Computed values

Crystal & Case & Method & Remark & Nuclear quadrupole coupling constant C_Q of ¹⁷O [MHz] \\
\hline
amorphous InGaZnO4 of low density (4.75 g/cm³) & O atom (bonded to 1 In, 1 Ga and 1 Zn; 1.99 Å from the defect) at interstitial H (charge +1; as a hydroxyl; nearest metals Zn at 2.4 Å, Zn at 2.4 Å, Ga at 2.7 Å, In at 2.9 Å and Zn at 3.4 Å) & HSE06 on r²SCAN geometries & such values missed their lab check; a learned potential made the glass & -3.32 \\